Task: estimate the r2SCAN meta-GGA result for defect complex of an oxygen vacancy and an added fluorine atom near the a-HfO₂/a-InGa₃Zn₂O₈ heterointerface (0.2 Å into the amorphous HfO2 from interface 1) (remark: one site in one model; includes a wider rearrangement of the stack; a lower structure may be missing; not checked against measurements).
Answer: E_b (positive if bound) vs. interstitial F 4.0 Å into amorphous HfO₂, E_F at the valence band maximum of amorphous InGa₃Zn₂O₈ -0.35 eV, E_B, positive when bound, relative to interstitial F 4.0 Å deep in amorphous HfO₂, E_F at the centre of the amorphous InGa₃Zn₂O₈ gap 0.72 eV and F binding energy relative to interstitial F 4.0 Å into a-HfO₂, positive if bound, E_F at the CBM of a-InGa₃Zn₂O₈ 0.72 eV